Computed values

* amorphous SiO₂ surface model (OH coverage = 4.1 nm⁻²), band of the wag of CH2 bonded to C and N (mixed with the umbrella of CH3 bonded to C; 2 modes per cell) at the reacting site before the step (O)2Hf(NEtMe)2* + H2O → (O)2Hf(NEtMe)(OH)* + HNEtMe (earlier: Hf(NEtMe)4 binds at O-H and loses NEtMe as HNEtMe, then the grafted group loses NEtMe as HNEtMe to another O-H), 1.5 nm² surface cell: r2SCAN+rVV10 (remark: such values missed their lab check in r2SCAN+rVV10; one small patch, and a learned potential made the glass) harmonic wavenumber (intensity-weighted mean) 1369 cm-1
* (101̄0)-oriented β-Si₃N₄ with 4.5 NH₂ and 4.5 NH surface species per nm², band of the wag of NH2 bonded to Si (one mode per cell) at the reacting site after the step N-H* + SiMe3(NMe2) → N-SiMe3* + HNMe2, 1.3 nm² surface cell: HSE06-D3(BJ) (remark: such values missed their lab check in r2SCAN+rVV10; the product may have lower forms; less sure, as it couples to atoms that were held) harmonic wavenumber 728 cm-1
* HfO2 (Pca21), N on O's site, charge +3, at a 3-fold site of O, C1 symmetry, local vibrational mode: the 2nd highest of 2, an asymmetric O-N-Hf stretch: PBEsol at r2SCAN's lattice (remark: its lab check passed, but had no case like this; may lie within the host's longitudinal optical band) harmonic wavenumber 809 cm-1